Simulation summary

According to HSE06@PBE, Cs2Au2I3Cl3 [Fmm2, no. 42] (-1.2% uniaxial deformation along [001]) has a calculated band gap of 1.10 eV.